Formula	Space group	Case	Theory	Remark	Result
ordered Ga0.75Al0.25P	P-43m, #215	Si dopant on an Al site (SiAl), an ordered alloy	r2SCAN with HSE06 band edges	this method missed its lab check	highest stable defect charge state 1 e; lowest charge state that is stable 0.00 e
clean Cu(111)	-	C atom (in a molecule with no bond to the surface; bonded to 2 H, N and C; one of 3 alike) of intact adsorbed NEt3, coverage 1.14 per nm²	r2SCAN+rVV10	-	minimum C–H bond length 1.09 Å; C-H bond length (max) 1.14 Å; bond length d(C-N) 1.45 Å; bond distance R(C–C) 1.51 Å; height h above the top non-H atom of the adsorbate-free slab 3.2 Å
tetragonal P42/nmc HfO2 co-doped with La on 6.25% of cation sites and H on 3.12% of anion sites	-	stress-free, one quasi-random Hf30La2O62H2 cell	r2SCAN+rVV10	the tetragonal cell is distorted, and is tetragonal only on average	average Bader charge of La 2.15 e; average Bader charge of Hf 2.73 e; average Bader charge of O -1.37 e; average Bader charge of H -0.61 e
NiCp(NO) adsorbed on Ni-terminated δ-Ni2Si(100) (axes b < a < c) precovered with 22.9 Ni per nm²	-	1.05 nm² cell	RPBE//rev-vdW-DF2	the same calculation in rev-vdW-DF2 missed its lab check on clean surfaces; an adsorbate's ring lies on the surface, and has nearly left its metal	adsorption energy relative to that on the clean surface (positive = destabilized) -0.49 eV
substitutional Ru on the Al site at the Σ5(210)[001] symmetric tilt grain boundary of CsCl-type RuAl	-	0.84 solute atoms per nm²	r2SCAN	-	closest Ru-Ru approach 2.57 Å; shortest Ru–Al interatomic distance 2.77 Å; expansion normal to the boundary relative to the clean boundary 0.01 Å
zinc-blende indium(III) phosphide	F-43m, #216	vacancy-Si pair (VIn–SiIn), charge -1, spin 1/2, about C1 symmetry, nucleus: In with 4 P at 2.54 to 2.61 Å, 2.55 Å from the atom with the most spin	HSE06	the isotropic part lacks core polarization	smallest-magnitude principal value of the ¹¹⁵In hyperfine tensor -101 MHz; principal ¹¹⁵In hyperfine coupling constant of intermediate magnitude -108 MHz; largest-magnitude principal value of the ¹¹⁵In hyperfine tensor -113 MHz
Cl-adsorbed Ta(110) (θ = 3.3 Cl/nm², initially adsorbate-free surface)	-	removal of one surface atom as Ta(g), 0.92 nm² cell	RPBE//r2SCAN+rVV10	not checked against measurements; an upper bound	ΔE_removal at the most favorable site found, with any ligands drawn from the surface 8.90 eV
freestanding Hf0.5Zr0.5O2 membrane with (100) faces and 6 cation layers, derived from the antipolar orthorhombic Pbca polymorph	-	indexed on a 10.0 × 5.2 × 5.1 Å cell, Hf and Zr in alternate planes, with 1 HF taken up on each face per 27 Å² cell	HSE06 on r2SCAN+rVV10 geometries	not checked against measurements; sensitive to the arrangement of H; the k-mesh can miss a band edge	mean electron affinity χ of the two faces, referenced to the bulk conduction band minimum 3.44 eV